Computed values

We ran SevenNet-l3i5 (machine-learned potential) on Fe3GaSi2 (P6/mmm) and found that its formation enthalpy is -0.39 eV/atom.

When a two-dimensional crystal of Hg4TeSO8 (P2) (1 layer) is calculated with rev-vdW-DF2, the formation enthalpy is -0.69 eV/atom.